Simulation summary

Formula & System & Functional & Remark & Result \\
\hline
conversion of adsorbed Mo(NH)Br to adsorbed Mo(HBr)N on Mo/N-terminated β-Mo₂N(001) & - & optB88-vdW//rev-vdW-DF2 & the same calculation in rev-vdW-DF2 missed its lab check; a lower path, on which other bonds change too, may exist; only an estimate, as no saddle converged & activation barrier from the adsorbed reactant 2.70 eV \\
PF_ads → F_ads + P_ads on NiAl(110), Al/Ni-terminated & - & optB88-vdW//rev-vdW-DF2 & the same calculation in rev-vdW-DF2 missed its lab check; the saddle is mainly another motion than the bond's breaking & activation barrier from the adsorbed reactant 0.53 eV \\
dissociation of adsorbed Al(CH₃CH(CH₂)CH₃)(Cp) into adsorbed Al(Cp) and CH₃CH(CH₂)CH₃ fragments on the Al/Rh-terminated RhAl(110) surface & - & rev-vdW-DF2 & this method missed its lab check & activation barrier from the adsorbed reactant 1.06 eV \\
elementary step *CH₃C(O)₂CHC(CH₃)O → *acac + *O over Ni(111) & acac: acetylacetonate & optB88-vdW//rev-vdW-DF2 & the same calculation in rev-vdW-DF2 missed its lab check & activation barrier from the adsorbed reactant 0.07 eV \\
the reaction SiH(CH3)3* → SiH(CH3)2* + CH3* on Ir(111) & - & rev-vdW-DF2 & this method missed its lab check; it probably has a faster way to split & activation barrier from the adsorbed reactant 0.99 eV; energy of the transition state relative to the gas-phase reactant 0.55 eV \\
surface reaction Ru(TMM)(CO)₂(ads) → Ru(CO)₂(ads) + TMM(ads) on Ru(101̄1) & tmm: trimethylenemethane & r²SCAN+rVV10//rev-vdW-DF2 & the same calculation in rev-vdW-DF2 missed its lab check & activation barrier from the adsorbed reactant 0.83 eV \\
the reaction Ti(N(CH3)2)(Cp)* → Ti(N(CH3)2)* + (Cp)* on N/Ti-terminated TiN(100) & - & rev-vdW-DF2 & this method missed its lab check & activation barrier from the adsorbed reactant 2.61 eV \\
cleavage reaction CCCC(a) → 2 C2(a) at the Ru/Si-terminated RuSi(110) surface (structure type CsCl) & - & optB88-vdW//rev-vdW-DF2 & the same calculation in rev-vdW-DF2 missed its lab check; the surface itself rearranges & activation barrier from the adsorbed reactant 1.15 eV \\
the reaction CHCHCHCHCHO* → CHCHCHCHCO* + H* on Rh(111) & - & rev-vdW-DF2 & this method missed its lab check & activation barrier from the adsorbed reactant 0.36 eV \\
reaction C2H2* → 2 CH* on Si-terminated hexagonal MoSi2(10-11) & - & optB88-vdW//rev-vdW-DF2 & the same calculation in rev-vdW-DF2 missed its lab check; a much lower path may exist & activation barrier from the adsorbed reactant 1.67 eV; energy of the transition state relative to the gas-phase reactant -1.00 eV \\
Al(CH₃)Cl₂(ads) → Al(CH₃)Cl(ads) + Cl(ads) on Al-terminated Al₃Ta(110) & - & RPBE//rev-vdW-DF2 & - & activation barrier from the adsorbed reactant 0.40 eV; energy of the transition state relative to the gas-phase reactant -0.75 eV \\
dissociation of adsorbed CH₃CH₂I into adsorbed CH₂CH₂I and H on CH₂CHCH₂-precovered Mo(110) (2.7 CH₂CHCH₂ per nm²) & slab area 1.12 × 10⁻¹⁴ cm² per cell & RPBE//rev-vdW-DF2 & the barrier may be too high, as the path starts above the reactants' lowest state; the saddle is mainly another motion than the bond's breaking; further bonds break past the saddle & activation barrier from the adsorbed reactant 0.58 eV; reverse activation barrier from the separately adsorbed products 0.38 eV \\
SiBrCH₃* dissociation into SiCH₃* and Br* on the Si-terminated C49-TiSi₂(021) surface (a < c < b) & - & optB88-vdW//rev-vdW-DF2 & the same calculation in rev-vdW-DF2 missed its lab check; the saddle is mainly another motion than the bond's breaking & activation barrier from the adsorbed reactant 0.30 eV \\
reaction Ni(CH3N(CH3)CH2C(CH3)O)(dmap)* → Ni(dmap)* + CH3N(CH3)CH2C(CH3)O* on Ni-terminated δ-Ni2Si(100) (axes b < a < c) & dmap: 1-dimethylamino-2-propoxide & r²SCAN+rVV10//rev-vdW-DF2 & the same calculation in rev-vdW-DF2 missed its lab check; the surface itself rearranges; the barrier may be too low, as DFT didn't follow the whole path; the barrier may be far too high, as the path may not begin at the reactant's lowest pose & activation barrier from the adsorbed reactant 0.86 eV \\
reaction Si2H6* → 2 SiH3* on Si-terminated CoSi2(111) precovered with 16.1 Si per nm² & slab area 1.12 × 10⁻¹⁴ cm² per cell & r²SCAN+rVV10//rev-vdW-DF2 & the same calculation in rev-vdW-DF2 missed its lab check on clean surfaces' barriers & activation barrier from the adsorbed reactant 1.00 eV; reverse activation barrier from the separately adsorbed products 2.41 eV; energy of the transition state relative to the gas-phase reactant 0.66 eV; energy of the transition state less that on the clean surface, both relative to the gas 0.27 eV \\
hydrogen transfer from adsorbed CHNH to the N-terminated ε-TaN(101̄1) surface to form adsorbed CNH & - & rev-vdW-DF2 & this method missed its lab check & activation barrier from the adsorbed reactant 1.56 eV \\
SiFI₂* ⟶ SiFI* + I* at the Si-terminated (011) facet of PtSi (lattice constants b < a < c) & - & rev-vdW-DF2 & this method missed its lab check; the saddle has no imaginary mode on a rigid slab & activation barrier from the adsorbed reactant 0.04 eV \\
the reaction CH2CCC* → CH2C* + C2* on Ni/Si-terminated NiSi(111) precovered with 13.0 Si per nm² & 1.16 nm² cell & RPBE//rev-vdW-DF2 & the surface itself rearranges & activation barrier from the adsorbed reactant 1.45 eV; reverse activation barrier from the separately adsorbed products 1.13 eV \\
reaction Ir(cod)* → Ir(cyclo[CCH2CH2CHCHCH2CH2CH])* + H* on Si-terminated IrSi(011) (axes b < a < c) & cod: 1,5-cyclooctadiene & RPBE//rev-vdW-DF2 & - & activation barrier from the adsorbed reactant 1.71 eV \\
CH₃C(N)NC(CH)O* → CH₃C(N)N* + CHCO* on Cu(111) & - & rev-vdW-DF2 & this method missed its lab check & activation barrier from the adsorbed reactant 1.02 eV \\
CH₃OH* → CH₃* + OH* on Si-terminated TaSi₂(101̄2) & - & rev-vdW-DF2 & this method missed its lab check; a structure isn't fully relaxed; a lower path, on which other bonds change too, may exist & activation barrier from the adsorbed reactant 1.10 eV; energy of the transition state relative to the gas-phase reactant 0.51 eV \\
reaction Co(Cp)* → Co* + (Cp)* on Al/Co-terminated CoAl(110) & - & optB88-vdW//rev-vdW-DF2 & the same calculation in rev-vdW-DF2 missed its lab check; a much lower path may exist; DFT didn't follow the whole path & activation barrier from the adsorbed reactant 1.39 eV \\
the reaction CpH* → (Cp)* + H* on Hf/N-terminated HfN(100) & - & RPBE//rev-vdW-DF2 & the program warned about an electronic state & activation barrier from the adsorbed reactant 0.85 eV; energy of the transition state relative to the gas-phase reactant 0.22 eV \\
reaction C2H2* → 2 CH* on Al-terminated γ-TiAl(110) & - & r²SCAN+rVV10//rev-vdW-DF2 & the same calculation in rev-vdW-DF2 missed its lab check; the slab's lower magnetic state isn't used & activation barrier from the adsorbed reactant 0.35 eV; energy of the transition state relative to the gas-phase reactant -2.50 eV \\
the reaction SiF2I2* → SiF2I* + I* on Si-terminated NbSi2(10-12) & - & optB88-vdW//rev-vdW-DF2 & the same calculation in rev-vdW-DF2 missed its lab check; the saddle is mainly another motion than the bond's breaking & activation barrier from the adsorbed reactant 0.16 eV; energy of the transition state relative to the gas-phase reactant -0.44 eV \\
reaction Al(CH3CH(CH2)CH3)2Cl* → Al(CH3CH(CH2)CH3)Cl* + CH3CH(CH2)CH3* on Al-terminated θ-CuAl2(001) & - & rev-vdW-DF2 & this method missed its lab check & activation barrier from the adsorbed reactant 0.52 eV; energy of the transition state relative to the gas-phase reactant -1.11 eV \\
reaction COH(a) → CO(a) + H(a) on RhSi(011) in the MnP structure with Si termination (axes b < a < c) & - & rev-vdW-DF2 & this method missed its lab check & activation barrier from the adsorbed reactant 0.33 eV \\
B–N bond cleavage in adsorbed BN, leaving B* and N*, on RuAl(100) with Al termination & - & r²SCAN+rVV10//rev-vdW-DF2 & the same calculation in rev-vdW-DF2 missed its lab check & activation barrier from the adsorbed reactant 2.44 eV \\
surface reaction SiHCl_ads → SiH_ads + Cl_ads on CoSi(100), Co/Si termination & - & rev-vdW-DF2 & this method missed its lab check & activation barrier from the adsorbed reactant 0.16 eV \\
H-transfer step from adsorbed CH₃CHOH to the W(110) surface, CH₃CHOH* → CH₂CHOH* + H* & - & r²SCAN+rVV10//rev-vdW-DF2 & the same calculation in rev-vdW-DF2 missed its lab check & activation barrier from the adsorbed reactant 0.32 eV \\
the reaction cyclo[CCH2CH2CHCHCHCH2CH]* → cyclo[CCCH2CH2CHCHCHCH2]* + H* on Al/Ir-terminated IrAl(110) & - & r²SCAN+rVV10//rev-vdW-DF2 & the same calculation in rev-vdW-DF2 missed its lab check & activation barrier from the adsorbed reactant 0.01 eV \\
the reaction cyclo[CH(SiI)CHCHCHCH]* → cyclo[CH(Si)CHCHCHCH]* + I* on Sc/Si-terminated ScSi(010) (axes c < a < b) & - & optB88-vdW//rev-vdW-DF2 & the same calculation in rev-vdW-DF2 missed its lab check; the path may rise further; a lower path, on which other bonds change too, may exist; the barrier may be far too high, as the path may not begin at the reactant's lowest pose; only an estimate, as no saddle converged & activation barrier from the adsorbed reactant 0.79 eV \\